DFT results

According to EAM (force field), AuMoPt [Cmmm, orthorhombic] has a lowest zone-centre optic mode frequency (negative when imaginary) of 66.12 cm-1.
At the r2SCAN level, ordered Hf0.5Ti0.5CoB3 [C2/m, monoclinic] shows a mean atomic volume of 9 A^3/atom.
At the PET-MAD-S 1.6+D3(BJ) (machine-learned potential) level, CdCu2Se4Si [I-42m, tetragonal] shows a single-crystal elastic constant C44 of 33.84 GPa, a Poisson's ratio (Voigt–Reuss–Hill average) of 0.342, a longitudinal sound speed in the polycrystalline material of 4.220 km/s, a transverse sound velocity v_t of the polycrystalline aggregate of 2.068 km/s and a θ_D from elastic constants of 246.8 K.
At the MVS level, AgNiSn6 [P-3, trigonal] shows an average DOS within approximately ±0.4 eV of the Fermi level of 0.386 states/eV per atom.
At the PBEsol level, Al4O8Si [C2/m, monoclinic] (-1.2% biaxial strain in the (001) plane) shows a conduction-band effective mass of 0.40 mₑ.
At the HSE06 level, Nb2Ti3V4 [P-3m1, trigonal] shows an average DOS within approximately ±0.2 eV of the Fermi level of 0.695 states/eV per atom.
According to MACE-MPA-0 (machine-learned potential), Fe3Ir8 [C2/m] has a mean atomic volume of 14 A^3/atom.
At the r2SCAN level, CsKPdSi2 [P3m1, trigonal] (on the lattice of CsRbPdSi2) (remark: doubtful) shows a harmonic mean of the directional hole effective masses of 0.517 mₑ.